{"formula": "InGaZnO4 (amorphous, low density, 5.53 g/cm³)", "case": "O atom (bonded to 1 In, 1 Ga and 1 Zn at 1.80 to 2.17 Å), sample 1, generated by quenching, no defect introduced", "xc": "HSE06 on r2SCAN geometries", "remark": "such values missed their lab check; a learned potential made the glass", "C_Q(¹⁷O) [MHz]": 5.70}